Compound  Space group  Case  experiment  Theory  Result
ZIF built from Zn nodes and linkers having Br in position 2 and N in positions 4 and 5  -  -  -  Ours   (rVV10)  volumetric elastic modulus 10.5 GPa; zero-frequency dielectric constant 2.32; diameter of the largest sphere that fits in the pores 10.3 Å
Na4BaO3  C2/m  -  -  r2SCAN  volume per atom 16.2 Å³/atom
Rh2Si  Pnma  (112) surface  -  r2SCAN  work function Φ 4.70 eV
Si: the Si(001) surface with 1 C, 1 Si, 1 Sn and 2 H added, structure 3de4c7  -  -  -  Ours   (PBEsol)  energy change from the start -2.56 eV
L12 NbZn₃  Pm3̄m  (111) face  -  PBE  γ_surf 1.85 J m-2
RhAs3  Im-3  -  -  HSE06  computed E_gap 0.07 eV
tetragonal Na₃VO₄ (sodium vanadium oxide)  P4̄2₁c  -  -  r2SCAN  volume per atom 12.8 Å³/atom
tetragonal Ag₂Cu₂O₃ (silver copper oxide)  I4₁/amd  -  Ag2Cu2O3 (I41/amd): optical gap 2.2 eV (direct, RF sputtered film)  HSE06  computed E_gap 2.27 eV
monoclinic Ca₃H₂CO₄  C2  -  -  r2SCAN  enthalpy of formation -2.14 eV per atom
tetragonal CrVO₅ (chromium vanadium oxide)  P4/n  Va_O×  -  r²SCAN+U  total magnetic moment change ΔM upon vacancy formation 2 μ_B
monoclinic AgTa₃O₈ (silver tantalum oxide)  C2/c  -  -  r2SCAN  crystal density 8.64 g cm⁻³; cohesion energy 6.85 eV per atom
rhombohedral Tl₃AsSe₃  R3m  -  band gap 1.3 eV  HSE06  computed E_g (direct) 1.27 eV